Simulation summary

formula	space group	functional	shear modulus [GPa]	Young's modulus [GPa]
NiPd<sub>4</sub>	#139	r2SCAN	67	179
AgHg2InTe4	I-4	r²SCAN+rVV10	13	36
Ti<sub>5</sub>Si<sub>2</sub>C<sub>3</sub> MAX phase	-	r2SCAN	142	339
Zn<sub>2</sub>Mo<sub>3</sub>O<sub>8</sub>	#186	r²SCAN+U	75	200
Fe5Ni6Si	C2/m	r2SCAN	82	215
MgHf<sub>3</sub>N	#63	r2SCAN	78	194
Hf<sub>2</sub>Zr<sub>3</sub>N<sub>4</sub>	#12	r2SCAN	118	301
Ho<sub>3</sub>Cu<sub>2</sub>Ga<sub>3</sub>	#63	r2SCAN	50	125